Task: estimate the DFT (PBEsol) result for Sc3In2Al in P4/mmm.
Answer: compression modulus 76 GPa

Task: estimate the HSE06 hybrid DFT result for CsZnAs in #187.
Answer: compression modulus 35 GPa

Q: What does DFT (PBEsol) give for TaNbN₂ in #38?
A: The compression modulus is 352 GPa.

Q: What does SevenNet-0+D3(BJ) (machine-learned potential) give for Sr₄SbAs₃H₄ in #8 (remark: doubtful: it relaxed to a cell whose proportions differ from the given one's by over 8%)?
A: The compression modulus is 31 GPa.